Simulation summary

compound	space group	functional	colour parameter L*	a* value	b*	C*
Y2MgAu3Ga4	P-4m2	r2SCAN	77	0.00	3	3